Simulation summary

cubic Ni4HfMg (F-43m), -3.6% isotropic strain within the (001) plane
functional: DFT-HSE06
computed band gap: 0.00 eV

trigonal Mo2ZrSiC4 (P3m1)
functional: HSE12s
computed band gap: 0.00 eV

monoclinic SnGePb4 (Cm), under 2 GPa pressure
functional: DFT-HSE06
computed band gap: 0.00 eV

monoclinic C6H6IP (P21/m), uniaxial strain ε = -0.8% along [010]
functional: HSE03
computed band gap: 3.35 eV

CuAu-ordered GaInP2 (P-4m2), -2.4% isotropic strain within the (001) plane
functional: DFT-PBEsol
computed band gap: 0.99 eV
measured: GaInP2 (phase not stated): band gap = 1.83 eV (p-type layer in tandem cell)

orthorhombic Ga6Rh5Mn (Immm)
functional: DFT-HSE06
computed band gap: 0.00 eV

monoclinic YGdO4 (Cm)
functional: DFT-HSE06
computed band gap: 5.57 eV

Nb6InGa (Pm-3), -1.2% uniaxial strain along [111]
functional: optB88-vdW
computed band gap: 0.00 eV

Ba2Mg2Sb3 (C2/m), +1% uniaxial strain along [001]
functional: rMS-RPBEl
computed band gap: 0.42 eV

monoclinic C14F8S2 (P21/c)
functional: HSE06+D3
computed band gap: 3.67 eV

tetragonal Au4Pd4Zr (I4/mmm)
functional: DFT (LDA)
computed band gap: 0.00 eV

monoclinic Y2Ba2O5 (C2/m)
functional: SCAN
computed band gap: 3.32 eV

trigonal W3MoS3Se5 (P3m1)
functional: r2SCAN+D3(BJ)
computed band gap: 0.17 eV

hexagonal LiSrP (P63/mmc)
functional: DFT-HSE06
computed band gap: 2.00 eV

tetragonal Al5NiPtRu3 (P4mm), strained +3% in shear between [001] and [100]
functional: r2SCAN+SOC
computed band gap: 0.00 eV

BaCaAl4Se4Te4 (C222), +1.5% uniaxial strain along [010]
functional: HSEsol
computed band gap: 2.82 eV